LuScBiTe (space group P1) was studied in r2SCAN, where its ΔEf equals -1.1 eV/atom.
In3GaSe2S2 (space group R3m) (+2% biaxial strain in the (0001) plane) was studied in r2SCAN+D3(BJ), where its lowest zone-centre optic mode frequency (negative when imaginary) equals 20.19 cm⁻¹.
Within PBEsol+SOC, Fe3GeAl2 (space group P4/mmm) is found to have a mean density of states in a window of roughly ±0.2 eV centred on EF of 0.928 states/eV per atom, a highest spin moment of any atom of 0.617 μB and a maximum absolute local orbital moment of 0.034 μB.
Ta4AlGe (space group I422) was studied in PET-OMat-S (machine-learned potential), where its highest phonon frequency at q = 0 for the cell used in the calculation equals 399.3 cm⁻¹.
Within PBEsol, ordered In0.75Al0.25Sb0.75As0.25 (space group Cm) (-0.5% uniaxial strain along [100]) is found to have a lowest zone-centre optic mode frequency (negative when imaginary) of 42.64 cm⁻¹.
CdNbPt2 (space group P4/mmm) was studied in PBEsol, where its lowest zone-centre optic mode frequency (negative when imaginary) equals 87.24 cm⁻¹.
Within PBEsol, SrCaNi2Si2 (space group P4mm) is found to have an atomic volume of 19 Å^3/atom.
LaYFe2Ge2Si4 (space group Amm2) was studied in SevenNet-l3i5 (machine-learned potential), where its atomic volume equals 17 Å^3/atom.
MgZrAuAg (space group F-43m) was studied in PET-OMat-S (machine-learned potential), where its bulk modulus B0 equals 98 GPa.
BaTl2Se4 (space group Cccm) was studied in PBEsol, where its bulk modulus B0 equals 28 GPa.
Within r2SCAN, Cs2VI3F (space group Immm) is found to have a lowest zone-centre optic mode frequency (negative when imaginary) of 27.27 cm⁻¹.
Within rVV10, MgMnSi (space group P4/nmm) (remark: not the ground state) is found to have a mean density of states in a window of roughly ±0.2 eV centred on EF of 0.554 states/eV per atom, a spin polarization near EF of -7.65 %, an isotropic shear modulus μ (Hill approximation) of 53.42 GPa, a Hill-averaged Young's modulus of 135.0 GPa, a second-order elastic constant C11 of 153.1 GPa and a second-order elastic constant C12 of 81.45 GPa.
ordered Sr0.5Ca0.5NbNO2 (space group I4mm) was studied in MS1 (remark: doubtful: the cell and its end members may not have kept one structure), where its formation energy referenced to the P4mm phases of SrNbNO2 and CaNbNO2 equals 1.864 meV/atom.
Within LDA, RuPdNi2 (space group P4/mmm) is found to have an atomic volume of 12 Å^3/atom.
Within HSE06, SrLaFe (space group Cmcm) (remark: doubtful: it relaxed to a cell whose proportions differ from the given one's by over 8%) is found to have a computed band gap of 0.0 eV.
Ti2Pt (space group I4/mmm) was studied in rev-vdW-DF2 (remark: without LO-TO splitting), where its highest-frequency Γ mode without LO–TO splitting equals 325 cm⁻¹.
ordered Zn0.2Hg0.8S0.8Te0.2 (space group I-4) was studied in MACE-MPA-0 (machine-learned potential) (remark: without LO-TO splitting), where its highest-frequency Γ mode without LO–TO splitting equals 249 cm⁻¹.
RhCu2Al (space group P4/mmm) was studied in PBEsol, where its (ρλ)_avg over directions equals 13.06 10⁻¹⁶ Ω m², its in-plane ρλ product equals 10.41 10⁻¹⁶ Ω m², its ρλ along the c-axis equals 26.59 10⁻¹⁶ Ω m², its Voigt-Reuss-Hill Poisson ratio ν_VRH equals 0.304, its longitudinal wave velocity of the polycrystalline aggregate equals 5.875 km s⁻¹ and its vt (polycrystal) equals 3.115 km s⁻¹.
Within PBEsol, ordered GaP0.5As0.5 (space group C2/m) is found to have a computed direct band gap of 0.629 eV. Measurements on GaP0.5As0.5 (alloy, F-43m) find a smallest direct gap of 2.04 eV (polycrystal, 1e+17 carriers per cm³, 300 K, electroreflectance).
Within r2SCAN, TiWPtAl5 (space group Pmm2) is found to have a ΔEf of -0.4 eV/atom.
SrPdCd4 (space group P-6m2) was studied in PET-OMat-S (machine-learned potential), where its atomic volume equals 24 Å^3/atom.
Hf2Nb2C3N (space group Pmmm) was studied in PBEsol, where its mean density of states in a window of roughly ±0.2 eV centred on EF equals 0.245 states/eV per atom, its isotropic shear modulus μ (Hill approximation) equals 194.5 GPa, its Hill-averaged Young's modulus equals 474.8 GPa, its Voigt-Reuss-Hill Poisson ratio ν_VRH equals 0.220, its longitudinal wave velocity of the polycrystalline aggregate equals 7.105 km s⁻¹ and its vt (polycrystal) equals 4.255 km s⁻¹.
Within HSE06, PbTi2O5 (space group C2) is found to have a mean radius of the first coordination shell around the lead site of 2.683 angstrom.
Within r2SCAN0, B2NP (space group Pmc21) is found to have a computed band gap of 2.7 eV.